DFT results

PBEsol run on MnFe3PdCo5 (Pmm2) (remark: doubtful) finished: polycrystalline longitudinal elastic wave velocity v_l = 5.891 km/s, polycrystalline transverse sound velocity = 3.087 km/s, Debye temperature (elastic) = 461.8 K
HISS run on AlCuZr (Imma) finished: polycrystalline longitudinal elastic wave velocity v_l = 6.181 km/s, polycrystalline transverse sound velocity = 3.680 km/s, Debye temperature (elastic) = 477.6 K
SevenNet-0 (machine-learned potential) run on BiCrO₃ (Pm-3m) (remark: not the ground state) finished: polycrystalline longitudinal elastic wave velocity v_l = 5.501 km/s, polycrystalline transverse sound velocity = 2.439 km/s, Debye temperature (elastic) = 357.2 K
PET-OMat-S (machine-learned potential) run on CoRhAl (F-43m) finished: polycrystalline longitudinal elastic wave velocity v_l = 4.908 km/s, polycrystalline transverse sound velocity = 1.710 km/s, Debye temperature (elastic) = 230.9 K